1. NiPdSi [No. 38]: PBE formation energy -0.52 eV/atom